Computed values

r2SCAN+rVV10 predicts that the band of the rock of CH3 bonded to Si (mixed with the antisymmetric Si-C stretch of CH3 bonded to Si; the 2nd highest in wavenumber of 3 such; 2 modes per cell) at the reacting site after the step Hf-O-H* + SiMe3(NMe2) → Hf-O-SiMe3* + HNMe2 (earlier: HfCl4 binds at O-H and loses Cl as HCl, then H2O replaces the grafted group's Cl with OH, releasing HCl (three times)) on Q³ α-cristobalite SiO₂(101) surface (4.9 SiOH nm⁻²) (cell area 1.6 nm²) (remark: such values missed their lab check in r2SCAN+rVV10; the product may have lower forms) has an ω_harm (intensity-weighted mean) of 767 1/cm and a harmonic wavenumber after deuteration (H → D) of 624 1/cm.